DFT results

1. tetragonal Zn₅S₂Se₃ (I4̄m2, #119): PBE+D3(BJ) electron band mass 0.13 m0